Calculated properties

compound	symmetry	case	theory	remark	result
a shorted capacitor of wurtzite Al0.67Sc0.33N (0001) between Pt(111) electrodes	-	12 cation planes thick, ordered alloy with zigzag chains of the rarer cation, fcc Pt strained to fit the film, abrupt single-domain model	PBEsol on r²SCAN+rVV10 geometries	not checked against measurements	E_z in the film (+z along the out-of-plane polarization) 1.1 MV/cm
shorted capacitor of (0001)-oriented wurtzite-type AlN with (001)-oriented, RuO₂-terminated SrRuO₃ electrodes	-	8 cation planes thick, cubic perovskite SrRuO3 strained to fit the film, single domain	r²SCAN+rVV10	not checked against measurements	bulk-averaged out-of-plane polar cation–anion offset Δz_bulk 0.59 Å
amorphous InGaZnO4 of low density (5.53 g/cm³)	-	O atom (bonded to 3 Ga; 3.14 Å from the defect) at an O vacancy (charge +2; the missing O was bonded to 3 Ga and 1 Zn; nearest metals Ga at 2.1 Å, Zn at 2.3 Å, Ga at 2.4 Å, Ga at 2.4 Å and Ga at 3.1 Å)	DFT-r2SCAN	such values missed their lab check; a learned potential made the glass	¹⁷O quadrupole coupling C_Q (eQV_zz/h) 5.58 MHz; EFG asymmetry parameter η 0.12
Ta2N	P-3m1	randomly placed Al atoms on Ta sites, 3.0 per 100 lattice sites, or 5% of the Ta sites	DFT-PBEsol	-	electronic density of states at the Fermi energy, N(E_F) 0.38 states/(eV atom)
gaseous StBu	-	name: tert-butanethiyl radical	ωB97X-D3(BJ)	-	R_C–H 1.101 Å; shortest distance between two bonded carbon atoms 1.533 Å; maximum C-C bond length 1.539 Å; R_C–S 1.813 Å
3C-SiC (space group F-43m) doped with 3.0×10²¹ cm⁻³ Te occupying 6.25% of the C sites	-	non-SOC calculation, ordered array of neutral impurities, host at its undoped r2SCAN lattice constants	DFT-r2SCAN	not checked against measurements	energy of the lowest split conduction-band-edge level in the doped crystal relative to the undoped edge -1.521 eV; unfolded spectral weight of the lowest component of the split conduction band minimum 31 %; shift of the second-lowest split CBM level upon doping 0.131 eV; spectral weight of the first excited sublevel of the split conduction band minimum (CBM) 66 %
vacant O site near the boundary between non-crystalline HfO₂ and non-crystalline InGa₃Zn₂O₈	-	2.5 Å into the amorphous InGa3Zn2O8 from interface 1, total charge +2, reaction: H in the O vacancy + H on a nearby anion → the vacancy + H2	DFT-HSE06	one path at one site in one model; not checked against measurements	barrier for the forward reaction 0.61 eV; activation energy for the reverse reaction, E_a,r 0.13 eV; reaction energy, ΔE 0.48 eV
the gas-phase dissociative electron attachment e⁻ + P(OEt)2 → P(OEt)⁻ + OEt	-	-	r²SCAN-D4//ωB97X-D3(BJ)	not checked against measurements; a structure keeps a stray imaginary mode	0 K thermochemical limit for the reaction 2.74 eV
pair of neutral V and Pd atoms in vacuum	-	putative electronic ground state	scalar-relativistic r²SCAN	-	ε_HOMO(R = 0.6 Å) -3.54 eV; ε_HOMO(R = 0.7 Å) -3.90 eV; ε_HOMO(R = 0.8 Å) -4.01 eV; ε_HOMO(R = 0.9 Å) -4.17 eV; ε_HOMO(R = 1 Å) -4.23 eV; ε_HOMO(R = 1.1 Å) -3.33 eV
a Si dangling bond (backed by two Si and one O) near the interface of HfSiO4 on Si(001)	-	0.6 Å into the Si from interface 2, the lower (001) face of Si against HfSiO4, total charge +1, reaction: Si-H + H in a bond of the channel → bare Si + H2	DFT-r2SCAN	one path at one site in one model; the same calculation in HSE06 missed its lab check	barrier for the forward reaction 1.49 eV; activation energy for the reverse reaction, E_a,r 0.76 eV; reaction energy, ΔE 0.73 eV
CNH₂* on Al-terminated RuAl(100)	-	-	rev-vdW-DF2	-	total net Bader charge summed over the adsorbate atoms -1.82 e; adsorption-induced work function change at a coverage of one adsorbate per 1.07 nm² -0.16 eV; highest unscaled harmonic adsorbate frequency ω_max 3364 cm-1
alpha-aluminium oxide	-	fluorine substitutional on oxygen, charge -1, atom: O with 3 Al at 1.81 to 1.85 Å and 1 F at 2.23 Å, 2.2 Å from the defect	r²SCAN ΔSCF	such values missed their lab check	O 1s core-level shift relative to the perfect crystal -1.21 eV; initial-state contribution to the O 1s core-level shift relative to the perfect crystal -1.24 eV; ΔE_B(O 1s) due to final-state effects (vs. the pristine host) 0.03 eV
the aqueous cleavage of the Si-N bond of Si(NH2)(OH)2-NH2 (a cluster model of silicon nitride) by water	-	3 further explicit waters, in pure water, associative path	DLPNO-CCSD(T)/CBS//B3LYP-D4 plus ωB97M-V/SMD solvation	this method missed its lab check; ωB97M-V's Si-N barriers are far below those from measured etch rates	activation free energy at 25 °C (largest rise from the reactants or any earlier minimum) 65.1 kJ/mol; log10 of the Eyring rate constant per bond (s⁻¹) in pure water at 25 °C 1.4
non-crystalline SiO₂ with 4.1 surface OH groups per square nanometer	-	reaction O-H* + MoOCl4 → O-MoOCl3* + HCl at a full inhibitor layer of butylphosphonic acid (bound by BuPO3H2 + OH* → PC4H10O3* + H2O; 3.4 per nm²), less one molecule per cell,, 1.45 nm² supercell, gas pressure 10 Pa	transition-state theory on optB88-vdW//r²SCAN+rVV10	not checked against measurements; one patch of a glass that a learned potential made; the slab has a lower form; with estimated vibrations	log10(net TOF / s⁻¹) at 250 °C, without competing reactions -7.7; log10(net TOF / s⁻¹) at 400 °C, without competing reactions -5.0; log10(net TOF / s⁻¹) at 550 °C, without competing reactions -4.2
clean Mo(110)	-	reaction MoO2(acac)2 → C10H13MoO6* + H* (by C-H scission; MoO2(acac)2 = bis(acetylacetonato)dioxomolybdenum) at a full inhibitor layer of acetylacetone (enol) (bound by Hacac → C5H7O2* + ½ H2; 3.3 per nm²), less one molecule per cell,, 1.54 nm² supercell, gas pressure 10 Pa	transition-state theory on r²SCAN+rVV10	not checked against measurements; the inhibitors move aside, over an unknown barrier; with estimated vibrations	Arrhenius activation energy of the reaction from the adsorbed state at 250 °C 0.62 eV; log10 of the pre-exponential factor for the reaction from the adsorbed state in s⁻¹ at 250 °C 13.1; log10 k_fwd (k_fwd in s⁻¹, adsorbed reactant) at 250 °C 7.2; log10 of the rate constant of the reverse reaction in s⁻¹ at 250 °C 6.2; log10 of the probability of reaction per gas-surface collision at 250 °C 0.0
Si₄O₅N₂ in the amorphous state	-	one Ar atom, closest guest–host pair Ar···O at 2.57 Å, in one cell's bottleneck, bounded by a ring of 7 Si, 3 N and 4 O and centred 2.15 Å from the nearest atom of the glass without the guest	rev-vdW-DF2 on r²SCAN+rVV10 geometries	not checked against measurements; a learned potential made the glass	bottleneck energy of the easiest permeation path through the glass, relative to the permeant in vacuum 1.49 eV; diffusion barrier (highest point on the lowest-barrier path through the glass, relative to the lowest-energy site) 1.52 eV
ring-closed C(C(C)(CH₂))CCC(CH₂)CHCH adsorbed on ruthenium (101̄5)	-	-	r²SCAN+rVV10//rev-vdW-DF2	the same calculation in rev-vdW-DF2 missed its lab check	formation energy w.r.t. CH₄(g) + H₂(g) 9.18 eV
gas-phase reaction Zn(NMe2)(OH) → Zn(NMe2) + OH	-	-	a collision-limit estimate on PBE0-D3(BJ)	not checked against measurements	log10(k∞,max/s⁻¹) at 200 °C -26.6; log10(k∞,max/s⁻¹) at 300 °C -18.8; log10(k∞,max/s⁻¹) at 400 °C -13.4
amorphous In-Zn-O with In:Zn = 1:3	-	54 Zn atoms, defect-free, melt-quenched sample 2	DFT-r2SCAN	such values missed their lab check; a learned potential made the glass	mean absolute ⁶⁷Zn NQCC (C_Q) over all Zn nuclei 19.7 MHz; mean absolute ⁶⁷Zn C_Q of the 38 ZnO4 sites 19.1 MHz; mean absolute ⁶⁷Zn C_Q of the 15 ZnO5 sites 19.3 MHz
amorphous In-Ga-Zn oxide (In:Ga:Zn = 1:3:2)	-	Ga atom (neighbours O at 1.83, 1.88 and 1.89 Å; H at 1.58 Å; nearest metal Ga at 2.99 Å; 1.58 Å from the defect) at an O vacancy holding two H (charge 0; as two H on metals; the missing O was bonded to 2 Ga and 1 Zn; nearest metals Ga at 1.7 Å, Zn at 2.0 Å, Ga at 2.0 Å, Ga at 3.1 Å and In at 3.4 Å)	LAK ΔSCF on r²SCAN geometries	not checked against measurements; a learned potential made the glass	E_B(Ga 2p) − ⟨E_B(Ga 2p, defect-free film)⟩ -0.16 eV
GaMe3 adsorbed on Si(100)-(2×1), with one NH2 and one H on each dimer, and every NH2 on the same side of the row	-	not dissociated, surface concentration 0.85E14 cm-2	r²SCAN+rVV10	not checked against measurements	adsorption energy E_ads (negative = exothermic) -1.00 eV
gaseous C2F5CN⁻	-	doublet, much stretched, anion of: pentafluoropropionitrile	ωB97X-D3(BJ)	-	minimum Hirshfeld charge on a single F atom -0.46 e; most positive Hirshfeld charge on a single F atom -0.09 e; minimum Hirshfeld charge on a single C atom -0.03 e; most positive Hirshfeld charge on a single C atom 0.18 e; N partial atomic charge (Hirshfeld) -0.30 e; lowest Hirshfeld spin population on a single F atom 0.01
C diffusion along the Σ5 (210)[001] symmetric tilt grain boundary in bcc Nb	-	-	DFT-r2SCAN	this method missed its lab check	segregation energy referenced to the solute's lowest-energy site in bulk Nb (negative values favor segregation) -0.73 eV
periclase (magnesia)	-	hydrogen in an interstitial position neighboring a boron substitutional on magnesium, charge 0, C3v symmetry, local vibrational mode: the highest of 4, mainly a stretch of B-H	DFT-r2SCAN	-	harm. freq. 3052 cm-1; harmonic wavenumber with deuterium substituted for the hydrogen atom of the defect 2244 cm-1; harmonic LVM frequency for ¹⁰B instead of ¹¹B at the defect B site 3064 cm-1
bare Ru(0001) vs. a-SiO₂ (4.1 OH/nm²)	-	initial uptake of bis(cyclopentadienyl)ruthenium after the inhibitor butanal (100 Pa; a layer with a one-molecule gap in each cell wherever it stays), at 10 Pa precursor	transition-state theory on r²SCAN+rVV10 (no better than guessing on published processes)	this method missed its lab check on sticking probabilities; first steps on ideal surfaces, not a film's selectivity; one patch of a glass that a learned potential made; the slab has a lower form; this approach missed its lab check on selectivity; uptake on Ru(0001) may be too high	log10 of the uptake rate ratio of Ru(0001) to SiO₂ at 150 °C 18.2; log10 of the uptake rate ratio of Ru(0001) to SiO₂ at 250 °C 14.6; log10 of the uptake rate ratio of Ru(0001) to SiO₂ at 350 °C 12.2
TlPt₅As	P4/mmm, #123	DFT-r2SCAN optimised crystal structure	r²SCAN + spin-orbit coupling + Boltzmann transport with a constant relaxation time	the same calculation in r2SCAN missed its lab check on Hall coefficients for a constant mean free path; a component's sign depends on the scattering that is assumed	initial slope dρ_H/dB of the ordinary Hall resistivity for B ∥ a at 295 K (negative if electron-like) 10.4 ×10⁻¹⁰ m³/C; normal Hall coefficient at 295 K in a weak magnetic field parallel to c (negative for n-type conduction) 2.56 ×10⁻¹⁰ m³/C; orientationally averaged weak-field ordinary Hall coefficient at 295 K 7.78 ×10⁻¹⁰ m³/C
otherwise H-covered Si(001)-2×1	-	reaction Ge2H6(g) → GeH3* + GeH3* (dissociative adsorption; GeH3 goes to the Si atom and GeH3 to the Sb atom) at the two atoms of one dimer (bare Si and bare Sb), 2.36 nm² cell	HSE06-D3(BJ)//r²SCAN+rVV10 with a ωB97M-V cluster correction	r2SCAN+rVV10 missed its lab check on barriers; a lower path may exist; other bonds change too; the surface rearranged as it relaxed	E_a from the start of the path 0.69 eV; ΔE‡ measured from the infinitely separated reactants 0.23 eV; backward reaction barrier 0.68 eV; overall reaction barrier, maximum energy rise from any state to a subsequent state 0.69 eV
pair of neutral Be and Si atoms in vacuum	-	zero of energy at infinitely separated atoms, lowest electronic state obtained	scalar-relativistic LDA	not checked against measurements	two-body interaction energy at 0.05 Å separation 11510.1 eV; two-body interaction energy at 0.07 Å separation 7360.3 eV; two-body interaction energy at 0.1 Å separation 4391.4 eV; two-body interaction energy at 0.125 Å separation 3088.0 eV; two-body interaction energy at 0.15 Å separation 2277.2 eV; two-body interaction energy at 0.2 Å separation 1377.5 eV
gas-phase reaction [GaCl2I]2 → 2 GaCl2I	-	-	a collision-limit estimate on PBE0-D3(BJ)	not checked against measurements	log10(k∞,max/s⁻¹) at 200 °C 8.9; log10(k∞,max/s⁻¹) at 300 °C 10.7; log10(k∞,max/s⁻¹) at 400 °C 12.0
clean Ir(111)	-	C atom (in C4H10NSi; bonded to 2 H, N and C; one of 2 alike) of reacted SiH3(NEt2) (split into C4H10NSi (on Ir) and 3 × H (on Ir)), surface coverage 0.98 nm⁻²	PBEsol ΔSCF on r²SCAN+rVV10 geometries	not checked against measurements; other products may be lower; the hole is probably overscreened in this small cell; a charge-transfer final state, so the main line may lie higher	core-level C 1s binding-energy shift (relative to C bonded to 2 H, N and C in gaseous SiH3(NEt2), after adding the adsorbate-free surface's work function) -0.16 eV
a 3-atom Rh cluster on bare bixbyite In2O3(111)	-	lowest form found, including any reaction with the surface	r²SCAN+rVV10	it reacts with the surface, and a lower structure may well be missing	min. d(Rh–Rh), intracluster 2.40 Å; distance to the nearest surface O atom 1.83 Å; net Bader charge of the cluster 0.30 e; net spin magnetization of the cluster by Hirshfeld partitioning 0.8 μB; cluster/support interaction energy with the isolated cluster kept at its adsorbed geometry (positive for attraction) 5.69 eV
interstitial H in amorphous In-Zn oxide (In:Zn = 5:1)	-	mean over sites, Fermi level at the conduction band minimum, against ½H2	HSE06 (relaxed in HSE06)	a learned potential made the glass; not checked against measurements; some of its traps are shallow in r2SCAN, and may ionise in a larger cell	charged-state formation energy (q = -1) 0.96 eV